Within DFT-HSE06, V substituting for Ta (next to 6 Nb, 6 Ta and 2 W) in Ta5Nb5W2 (C2/m) (1 in 15) is found to have a density of states within about 0.4 eV of the Fermi level of 0.943 states/eV per atom.